DFT results

1. Co(iPr-amd)2 adsorbed on Si-terminated CoSi2(111) precovered with 4.0 I per nm², 1.49 nm² cell, iPr-amd: N,N'-diisopropylacetamidinate: rev-vdW-DF2 longest Co-C bond length within the adsorbate 2.37 Å, longest C-C bond length within the adsorbate 1.54 Å, longest Co-N bond length within the adsorbate 1.91 Å, longest C-N bond length within the adsorbate 1.46 Å